* Y2ScIrGa3Ge2 in Amm2: DFT (PBEsol) density of electronic states g(E) within roughly 0.4 eV on either side of the Fermi level 0.302 states/eV per atom, polycrystalline shear modulus in the Voigt-Reuss-Hill approximation 68.91 GPa, Young's modulus (Voigt–Reuss–Hill average) 169.8 GPa, ν_VRH 0.232, longitudinal acoustic velocity (polycrystalline average) 5.062 km s⁻¹, aggregate shear-wave velocity VS 2.989 km s⁻¹
* Pt16ZrSn15 in P-6m2: HSE06 hybrid DFT density of electronic states g(E) within roughly 0.4 eV on either side of the Fermi level 0.294 states/eV per atom